Computed values

When the elementary step *HCHO → *HCO + *H on Rh(111) in the presence of 1.9 adsorbed MeCp per nm² (1.57 nm² cell) is calculated with harmonic transition-state theory on optB88-vdW//rev-vdW-DF2 (remark: the same calculation in rev-vdW-DF2 missed its lab check on clean surfaces' barriers), the log10 of the forward rate constant in s⁻¹ (200 °C) is 12.5, the log10 of the forward rate constant in s⁻¹ (300 °C) is 12.6, the log10 of the forward rate constant in s⁻¹ (400 °C) is 12.7 and the log10 of the backward rate constant in s⁻¹ (300 °C, per site at unit coverages) is 7.1.